DFT results

r2SCAN+rVV10 with HSE06 band edges gives a F_{Se} center in Tl₃BSe₃ (space group P2₁/m, no. 11) (Wyckoff position 4f (0.25, 0.58, 0.17)) a transition level ε(0/+) measured from the VBM of 1.23 eV and a donor ionization energy (0/+) of 0.01 eV.